First-principles data

Q: What does optPBE-vdW give for a (11-20) surface slab of PdAuSnSb (approx. thickness 8 Å, Pb instead of the outermost Sn)?
A: The density of states within about 0.2 eV of the Fermi level is 0.454 states/eV per atom.

Task: estimate the DFT-HSE06 result for Rb<sub>2</sub>InBiBr<sub>6</sub> (R3).
Answer: volume 41 Å³ per atom

Q: What does DFT-PBEsol give for substitutional molybdenum on the tantalum site in TaPd (P4/nmm) (1/16 substitution)?
A: The density of states within about 0.4 eV of the Fermi level is 0.658 states/eV per atom.

Task: estimate the r²SCAN+rVV10 result for substitutional tin on the tantalum site in 1T-TaS<sub>2</sub> (P-3m1) (1/18 substitution).
Answer: substitution energy 2.6 eV

Q: What does HSEsol give for the Ni<sub>5</sub>CuAl<sub>4</sub>(110) surface (P4/mmm) (slab thickness = 4.1 Å) (remark: doubtful: it includes the strain energy of another functional's geometry)?
A: The surface energy is 1.9 J/m².

Task: estimate the HSE12 result for a neutral selenium vacancy (site 1 of 2) in InGa<sub>3</sub>Te<sub>2</sub>Se<sub>2</sub> (R3m) (calculated in a cell of 32 atoms).
Answer: computed widest gap near the Fermi level 1.308 eV and computed gap between filled and empty levels 1.308 eV

Task: estimate the optB88-vdW result for a (100) film of Nb8V2Mo (about 8 Å thick (on the ordered crystal's own axes)).
Answer: density of states within about 0.2 eV of the Fermi level 1.347 states/eV per atom

Task: estimate the DFT-HSE06 result for Te substituting for Se (2-fold site) in a sheet of WSnS2Se2 (12.5% Te) (remark: doubtful).
Answer: density of states within about 0.4 eV of the Fermi level 0.235 states/eV per atom

Q: What does DFT-PBEsol give for a neutral H interstitial in MgY2Sn9 (P4/mmm) (24-atom cell)?
A: The density of states within about 0.4 eV of the Fermi level is 0.474 states/eV per atom.

Q: What does rVV10 give for the Pb<sub>4</sub>Cd<sub>2</sub>Se<sub>5</sub>Te(10-10) surface (P-3m1) (slab thickness = 11.0 Å)?
A: The ionization potential is 5.2 eV.

Q: What does DFT-r2SCAN give for CsVN<sub>2</sub> (Fd-3m)?
A: The formation energy is -1.0 eV per atom.

Task: estimate the DFT-r2SCAN result for the Ca<sub>2</sub>LaRh(110) surface (Cmcm) (slab thickness = 3.7 Å).
Answer: work function 2.5 eV